We ran r2SCAN+rVV10 on In5SnSb3Te in P1 and found that its calculated band-gap energy is 0.06 eV.

When Nd3As2Se in Immm is calculated with r2SCAN with the coupling to phonons, the electronic heat capacity coefficient calculated with r2SCAN, after any correction for spin-orbit interaction is 4.65 mJ/(mol K²).

We ran r2SCAN+rVV10 on Li5YS4 in Immm and found that its crystallographic density Dx is 2.29 g/cm3, its decomposition energy (negative if stable) is 50 meV atom⁻¹ and its cohesive energy is 4.19 eV per atom.

When strontium hexafluorosilicate (SrSiF6) in R-3m is calculated with an optimally tuned hybrid (PBE-based, with a spin-orbit correction), the offset of the lowest direct gap above the band gap, calculated with the optimally tuned hybrid is 0.00 eV.

We ran DFT (r2SCAN) on Ag6SiO4(SO4) in I41/amd and found that its rigidity modulus is 23 GPa and its E-modulus is 64 GPa.

When silicon diselenide (SiSe2) in P42/nmc (temperature: 300, carriers: holes, doping: 19) is calculated with strained cells' stresses (r2SCAN+rVV10), the longitudinal modulus used as AMSET input is 56 GPa.

When MnFe3Al4 in I4/mmm is calculated with DFT (r2SCAN), the crystallographic density Dx is 5.35 g/cm3, the decomposition energy (negative if stable) is 61 meV atom⁻¹, the cohesive energy is 4.15 eV per atom and the total density of states (TDOS) at EF is 0.45 per eV per atom.

We ran DFT (PBEsol) on Sc5Bi4Te in I4/m and found that its crystallographic density Dx is 7.64 g/cm3, its decomposition energy (negative if stable) is 5 meV atom⁻¹ and its total density of states (TDOS) at EF is 0.31 per eV per atom.